SnGe<sub>3</sub>TeSe<sub>3</sub> in Pm, under biaxial strain of +2.4% in the (001) plane by optB86b-vdW → harmonic mean of the directional hole effective masses 0.519 m₀
In<sub>6</sub>P<sub>5</sub>As in C222 by DFT (LDA) → harmonic mean of the directional hole effective masses 0.073 m₀
NaBaLaTeO<sub>6</sub> in F-43m by r2SCAN+D4 (remark: doubtful) → harmonic mean of the directional hole effective masses 1.463 m₀
YLuTa<sub>2</sub>O<sub>8</sub> in P2 by DFT-PBE → harmonic mean of the directional hole effective masses 1.792 m₀
K<sub>2</sub>Hg<sub>3</sub>Si<sub>2</sub>S<sub>8</sub> in C2 by r2SCAN+D3(BJ) → harmonic mean of the directional hole effective masses 0.735 m₀
Pb<sub>3</sub>HfSn<sub>2</sub>O<sub>9</sub> in P4/mmm by mBJ (remark: doubtful) → harmonic mean of the directional hole effective masses 0.709 m₀
SnSiO4 in C2, at 4 GPa by optB88-vdW (remark: doubtful) → harmonic mean of the directional hole effective masses 3.408 m₀
tetragonal Ruddlesden-Popper Sr<sub>3</sub>Hf<sub>2</sub>O<sub>7</sub> in I4/mmm, uniaxial strain ε = -2% along [110] by DFT-PBEsol → harmonic mean of the directional hole effective masses 1.354 m₀, strain energy per atom 3.759 meV/atom, σ (uniaxial, tension positive) -4.031 GPa
InGaS<sub>2</sub> in P-6m2 by DFT (LDA) → harmonic mean of the directional hole effective masses 0.311 m₀
rhombohedral BaTiO3 in R3m, -0.8% biaxial strain in the (10-10) plane by SCAN (remark: doubtful) → harmonic mean of the directional hole effective masses 1.281 m₀
BaSrHf2O6 in P4/mmm, no. 123, +0.5% uniaxial strain parallel to [001] by DFT-PBE (remark: doubtful) → harmonic mean of the directional hole effective masses 1.277 m₀
CaMnF2I2 in R-3m by DFT (LDA) → harmonic mean of the directional hole effective masses 1.907 m₀, maximum local spin moment 4.879 Bohr magnetons
In<sub>2</sub>GaAlO<sub>6</sub> in R3, +3% equibiaxial strain in (0001), other strain components zero by r2SCAN+D4 → harmonic mean of the directional hole effective masses 2.646 m₀
NaMnBi in P4/nmm, under biaxial strain of -1.5% in the (110) plane by DFT (LDA) (remark: doubtful: the gap is so narrow that the bands may be inverted) → harmonic mean of the directional hole effective masses 0.318 m₀
Zr<sub>2</sub>HfTiO<sub>8</sub> in P1, under biaxial strain of +1% in the (100) plane by DFT (LDA) (remark: doubtful) → harmonic mean of the directional hole effective masses 2.473 m₀
PbBi2TiO6 in R3, +2% biaxial strain in the (0001) plane by LDA+U → harmonic mean of the directional hole effective masses 0.763 m₀, strain energy per atom 7.709 meV/atom, half-trace of the in-plane stress tensor (compression negative) 4.434 GPa